Task: estimate the r2SCAN+D3(BJ) result for VSCl in C2/m, No. 12.
Answer: cell parameter a 11.87 Å, b 3.242 Å, c-axis lattice parameter 5.713 Å, D_calc 3.603 g/cm^3, average nearest-neighbour interatomic distance 2.335 Å and β (conventional cell) 96.57 deg

Q: What does PBEsol give for the sodium scandium ruthenium oxide Na2ScRuO6 in Fm-3m, No. 225?
A: The formation enthalpy is -1.79 eV atom⁻¹.

Task: estimate the MACE-MPA-0 (machine-learned potential) result for the cesium potassium vanadium bromide Cs2KVBr6 in Fm-3m, No. 225.
Answer: formation enthalpy -1.59 eV atom⁻¹

Q: What does M06-SX give for rock-salt YSe in Fm-3m (-0.8% uniaxial strain along [001])?
A: The calculated bandgap is 0.00 eV.
Measurements on unstrained YSe (Fm-3m) find a band gap of 0 eV (a metal, no gap).

Q: What does r2SCAN give for Ga6AlN2As5 in Cm (-3.6% uniaxial strain along [010], other dimensions held)?
A: The strain energy is 13.84 meV/atom and the uniaxial tensile stress (negative in compression) is -6.762 GPa.

Q: What does GW (G₀W₀@PBE) give for Si in C2/m (+1.2% biaxial strain in the (010) plane)?
A: The calculated bandgap is 0.93 eV.
As measured, unstrained Si (diamond, Fd-3m) has a band gap of 1.14 eV (298 K).

Task: estimate the PBEsol result for Fe4IrGa5 in P4/mmm.
Answer: V/N 12.1 Å3/atom

Q: What does PET-OMat-S (machine-learned potential) give for intermetallic HfTiRuNi in P4mm, No. 99?
A: The formation enthalpy is -0.54 eV atom⁻¹.

Task: estimate the PBEsol+DMFT result for the manganese titanium antimonide MnTiSb2 in P-3m1, No. 164.
Answer: highest long-lived on-site d-electron moment in the paramagnetic (PM) phase 3.496 μB and largest equal-time local magnetic moment of any d shell 3.648 μB

Q: What does r2SCAN give for the cobalt iridium silicide Co3Ir2Si5 in C2/m, No. 12 (+1.6% uniaxial deformation along [100], cell otherwise fixed)?
A: The average nearest-neighbour interatomic distance is 2.318 Å, the minimum distance from Ir to its nearest neighbors is 2.389 Å and the longest center-to-vertex distance in the Ir coordination polyhedron is 2.852 Å.

Q: What does HSE06 give for intermetallic Ta2CoZn in P4/mmm, No. 123 (remark: without LO-TO splitting)?
A: The highest optical phonon frequency at Γ is 209 cm-1.

Q: What does BEEF-vdW give for intermetallic Sr4In3Al in Pmm2, No. 25?
A: The density of states within about 0.2 eV of the Fermi energy is 0.579 states/eV per atom.

Q: What does PBEsol give for Cd2Sn4S3Te3 in Pm, No. 6 (cell parameters taken from Sn4Ge2S3Te3)?
A: The average nearest-neighbour interatomic distance is 2.825 Å and the mean distance between the cadmium site and the 6 closest atoms is 2.900 Å.

Task: estimate the r2SCAN result for the mercury zinc oxide HgZnO2 in I41/amd, No. 141.
Answer: density of states within about 0.2 eV of the Fermi energy 0.120 states/eV per atom

Q: What does PBEsol give for the iron chromium oxide Fe2Cr3O12 in P21/c, No. 14 (cell parameters taken from Fe2Se3O12)?
A: The maximum local spin moment is 3.692 μB.

Task: estimate the r2SCAN+D3(BJ) result for TaSn3TeSe7 in Pm, No. 6.
Answer: density of states within about 0.4 eV of the Fermi energy 0.240 states/eV per atom